DFT results

With rev-vdW-DF2, we obtain for Ti(NH)Br3 adsorbed on N/Ti-terminated TiN(100) an intramolecular N–H bond length of the adsorbed species of 1.02 angstrom. With ωB97M-V//ωB97X-D3(BJ), we obtain for the TiCl(NH2)2 + NH2⁺ product channel in the gas-phase dissociation of TiCl(NH2)3⁺ (remark: not checked against measurements) a D(0 K) of 5.84 eV. With DFT-LDA, we obtain for polar orthorhombic (Pca21) Hf0.5Zr0.5O2 with Eu on 6.25% of the cation sites and compensating vacancies on 1.56% of the O sites (fully relaxed, single Hf15Zr15Eu2O63 SQS) a ⟨ε^S⟩, static relative permittivity of 23.1, a low-frequency dielectric constant along [100], the long axis, at constant strain of 20.1, a clamped static relative permittivity along b of 24.7 and a static dielectric constant along the polar c axis at fixed strain of 24.5. Calculations on V_O + N near the interface of a-HfO2 on a-InGaZn4O7 (0.6 Å into the a-InGaZn4O7 from interface 1) with r2SCAN meta-GGA (remark: one site in one model; shallow levels aren't counted) yield a stable charge state at the a-InGaZn4O7 VBM of 1 e and a stable charge state with the Fermi level at the conduction band minimum of a-InGaZn4O7 of -1 e. Calculations on the helium–lanthanum neutral-atom pair in isolation (for the lowest-energy unrestricted determinant found) with scalar-relativistic MP2 (remark: unlike r2SCAN's) yield an excess of α over β electrons at an interatomic distance of 2.8 Å of 1, an excess of α over β electrons at an interatomic distance of 3 Å of 1 and an excess of α over β electrons at an interatomic distance of 3.25 Å of 1. Calculations on cleavage of hydrogen from surface-bound CH3NH, with CH2NH and H both staying adsorbed, on C54-TiSi2(111) terminated by silicon with harmonic transition-state theory on r²SCAN+rVV10//rev-vdW-DF2 (remark: the same calculation in rev-vdW-DF2 missed its lab check on barriers) yield a log10 of the forward rate constant in s⁻¹ at 200 °C of -0.5, a log10 of the forward rate constant in s⁻¹ at 300 °C of 1.8, a log10 of the forward rate constant in s⁻¹ at 400 °C of 3.4 and a log10 of the reverse rate constant in s⁻¹ at 300 °C, per site at unit coverages of 3.9. Calculations on H atom transfer from adsorbed CH2 to the Si-terminated NiSi2(111) surface, leaving CH* with harmonic transition-state theory on r²SCAN+rVV10//rev-vdW-DF2 (remark: the same calculation in rev-vdW-DF2 missed its lab check on barriers) yield a log10 of the forward rate constant in s⁻¹ at 200 °C of -3.1, a log10 of the forward rate constant in s⁻¹ at 300 °C of -0.3, a log10 of the forward rate constant in s⁻¹ at 400 °C of 1.7 and a log10 of the reverse rate constant in s⁻¹ at 300 °C, per site at unit coverages of 4.1. With r²SCAN + dilute-defect thermodynamics with r²SCAN vibrations, we obtain for Si_i in YSi (space group Cmcm) (in an interstitial hole (non-split), lowest formation energy among the sites found) (remark: not checked against measurements; uses lower magnetic states in which it wasn't relaxed) a log10 of the equilibrium defect site fraction (per lattice site) at 400 °C, on-stoichiometry of -22.3, a log10 of the equilibrium defect site fraction (per lattice site) at 400 °C, 0.2 at.% Si excess of -14.3 and a log10 of the equilibrium defect site fraction (per lattice site) at 400 °C, 0.2 at.% Y excess of -34.8. Calculations on O_i in β-Ga2O3 (charge +1, spin 1/2, about C1 symmetry, nucleus: Ga with 6 O at 1.90 to 2.03 Å, 2.0 Å from the atom with the most spin) with r²SCAN on HSE06 geometries (remark: the isotropic part lacks core polarization; in a test radical the isotropic part was over 25% off the all-electron value) yield an A_iso(⁶⁹Ga) of -22.8 MHz and a ⁶⁹Ga anisotropic hyperfine parameter b (A∥ = a + 2b) of 2.15 MHz. With r²SCAN+rVV10, we obtain for the band of the O-H stretch of OH bonded to Hf (one mode per cell) at the reacting site before the step O-H* + SiMe2(NMe2)2 → O-SiMe2(NMe2)* + HNMe2 on hydroxylated monoclinic HfO2(-111) with terminal and bridging OH densities of 2.3 and 2.3 nm⁻² respectively (slab model with a cell area of 1.3 nm²) (remark: not checked against measurements) an integrated IR absorption intensity per cell, polarised along the surface normal of 13 km/mol. Calculations on gaseous CrI2 (name: chromium diiodide) with B2GP-PLYP-D3(BJ)//ωB97X-D3(BJ) (remark: not checked against measurements; an electronic state is unsure) yield an ionization energy without geometry relaxation of 9.18 eV. Calculations on an In atom (bonded to 5 O; 2.82 Å from the defect) at an O vacancy (charge +2; the missing O was bonded to 4 In; nearest metals In at 2.1 Å, In at 2.2 Å, In at 2.4 Å, In at 2.8 Å and In at 3.6 Å) in amorphous In-Zn oxide (In:Zn = 5:1) with r2SCAN meta-GGA (remark: such values missed their lab check, which had only other elements; a learned potential made the glass; the sign means little, as η is near 1) yield a quadrupole coupling constant C_Q of ¹¹⁵In of -83 MHz and an electric-field-gradient (EFG) asymmetry η of 0.98. With PBEsol + Boltzmann transport with a constant mean free path, we obtain for shandite-type Tl2Pd3S2 (at the r2SCAN equilibrium geometry) (remark: not checked against measurements) an orbital MR (B ⊥ I, Bλ = 100 T nm, three-axis average) of 3.0 %, an orbital MR (B ⊥ I, Bλ = 1000 T nm, three-axis average) of 90 %, a three-axis-averaged longitudinal orbital magnetoresistance at Bλ = 100 T·nm of 1.8 % and a three-axis-averaged longitudinal orbital magnetoresistance at Bλ = 1000 T·nm of 45 %. With r²SCAN+rVV10//rev-vdW-DF2, we obtain for CH3CHC(O)CHCHCHCH adsorbed on Rh(111) (remark: the same calculation in rev-vdW-DF2 missed its lab check; the slab's lower magnetic state isn't used) a formation energy relative to CH4(g), H2O(g) and H2(g) of 5.92 eV. Calculations on the reaction NH3(g) → NH2* + H* (dissociative adsorption; NH2 goes to the Si atom and H to the Ge atom) at neighbouring atoms of two dimers in one row (bare Si and bare Ge) on clean Si(001) 2×1 (2.36 nm² simulation cell) with RPBE//r²SCAN+rVV10 (remark: not checked against measurements; the adsorbed state is at another site) yield an adsorption energy prior to reaction, negative for binding of -1.10 eV. Calculations on the reaction SiH2(SiH3)-SiH3 + H2F3⁻ (Si-Si cleavage, aqueous, Si cluster model) (associative pathway, 3 additional explicit waters, etchant concentration 1 mol/L) with DLPNO-CCSD(T)/CBS//B3LYP-D4 plus ωB97M-V/SMD solvation (remark: this method missed its lab check; the change with temperature is unreliable) yield a log10 of the Eyring rate constant per bond (s⁻¹) at 80 °C and 1 M etchant of -5.9.